Simulation summary

Q: What does r2SCAN give for the (20-1) surface of Ti5O [C2/c]?
A: The surface energy is 2.33 J/m².